formula & case & functional & remark & final-state energy on the reaction path, measured from the unreacted neutral site and isolated H$_{2}$ [eV] \\
\hline
an O vacancy near the interface of amorphous HfO2 on amorphous SiO2 (model 2) & 1.2 Å into the amorphous SiO2 from interface 1, total charge 0, reaction: Si-Si + H2 → Si-H + H-Si & RPBE & one path at one site in one model; an end point may not be fully relaxed; may include a change elsewhere in the stack; the products have a lower arrangement; not checked against measurements & 0.95 \\